Computed values

Compound; Symmetry; Case; Method; Remark; Result
ruthenium aluminide; No. 221; random distribution of Si on the Al sublattice, c = 11.8/100 per lattice site, or 24% relative to Al sites only, static ions, directional average; PBEsol + Kubo-Greenwood; -; "residual resistivity 4.2 μΩ cm; residual resistivity per defect concentration 0.36 μΩ cm per % of sites"
c-C(CH2)CHCHCHCH/Rh(100); -; -; RPBE//rev-vdW-DF2; the same calculation in rev-vdW-DF2 missed its lab check on binding energies; "harmonic free energy of adsorption at 10 Pa (200 °C) -0.95 eV; harmonic free energy of adsorption at 10 Pa (300 °C) -0.66 eV; harmonic free energy of adsorption at 10 Pa (400 °C) -0.37 eV"